Calculated properties

| compound | symmetry | system | functional | Bader charge of B (ground state) [e] | change in the Bader charge of B (from the perfect crystal) [e] |
|---|---|---|---|---|---|
| cubic BN (boron nitride) | F-43m | substitutional Ti on the B site, charge +1, atom: B with 4 N at 1.53 to 1.57 Å, 2.6 Å from the defect | r²SCAN | 2.20 | 0.01 |